Computed values

Q: What does PBEsol give for the band of the Si-O stretch of OH bonded to Si (mixed with the motion of the slab's own bonds; the lower in wavenumber of 2 such; one mode per cell) at the reacting site after the step O-H* + O-HfI3* → (O)2HfI2* + HI (earlier: HfI4 binds at O-H and loses I as HI) on amorphous SiO2 surface with 4.1 OH groups per nm² (1.5 nm² per periodic cell) (remark: not checked against measurements; one small patch, and a learned potential made the glass; the product may have lower forms)?
A: The infrared intensity (per cell, field normal to the surface) is 0.0 km/mol.

Task: estimate the rev-vdW-DF2 result for the band of the skeletal bend at C bonded to Ni, O and Ru (mixed with the skeletal bend at Ni bonded to three C and three Ru; skeletal bend at Ru bonded to C, Ni and 9 Ru; the higher in wavenumber of 2 such; 2 modes per cell) at the reacting site after the step Ni(CO)4 → Ni(CO)3* + CO* on bare (0001)-oriented Ru (1.0 nm² per periodic cell) (remark: not checked against measurements; the product may have lower forms).
Answer: infrared intensity (per cell, field normal to the surface) 0.1 km/mol

Task: estimate the rev-vdW-DF2 result for the band of the Hf-O stretch of OH bonded to Hf (3 modes per cell) on hydroxylated monoclinic HfO2(-111) slab carrying 2.3 bridging and 2.3 terminal OH groups per square nanometer (1.3 nm² per periodic cell) (remark: not checked against measurements).
Answer: infrared intensity (per cell, field normal to the surface) 78 km/mol

Task: estimate the r²SCAN+rVV10 result for the band of the antisymmetric Si-Cl stretch of Cl bonded to Si (2 modes per cell) at the reacting site after the step SiCl4(g) → SiCl3* + Cl* (at two bonded surface atoms (bare Si and bare Si)) on otherwise H-terminated Si(110) (1.3 nm² per periodic cell) (remark: not checked against measurements; the product may have lower forms).
Answer: infrared intensity (per cell, field normal to the surface) 0.0 km/mol

Task: estimate the rev-vdW-DF2 result for the band of the S-H stretch of weakly hydrogen-bonded SH2 bonded to Zn (the 2nd highest in wavenumber of 4 such; one mode per cell) on zinc-blende ZnS(110) with 1 ML of H2S (one per surface Zn), one-third dissociated into SH and H (1.2 nm² per periodic cell) (remark: not checked against measurements).
Answer: infrared intensity (per cell, field normal to the surface) 0.8 km/mol

Task: estimate the PBEsol result for the band of the C-C stretch of CH3 bonded to C (mixed with the Si-N stretch of NH bonded to Hf and Si; N-C stretch of CH2 bonded to C and N; the lower in wavenumber of 2 such; one mode per cell) at the reacting site before the step N-Hf(NH2)(NEtMe)2* + NH3 → N-Hf(NH2)2(NEtMe)* + HNEtMe (earlier: Hf(NEtMe)4 binds at N-H and loses NEtMe as HNEtMe, then NH3 replaces the grafted group's NEtMe with NH2, releasing HNEtMe) on (0001) surface of β-Si3N4 bearing 6.0 NH2 and 6.0 NH per square nanometer (1.5 nm² per periodic cell) (remark: not checked against measurements).
Answer: infrared intensity (per cell, field normal to the surface) 0.5 km/mol